First-principles data

With PBEsol, we obtain for TiMoSi (P3m1) an electronic DOS in a window of about ±0.2 eV centered on the Fermi energy of 0.623 states/eV per atom, a mean Fermi speed of 3.143 10⁵ m/s, a direction-averaged Drude plasma frequency of 3.815 eV, a basal-plane Drude plasma energy ħω_p of 3.801 eV, a ħω_p,c of 3.844 eV and a ⟨ρλ⟩ (orientational average) of 14.51 10⁻¹⁶ Ω m².
With PBE+U, we obtain for EuPd6Si6 (Ibam) a lattice constant a of 8.081 Å, a unit-cell edge length b of 8.373 Å and a unit cell dimension c of 12.28 Å.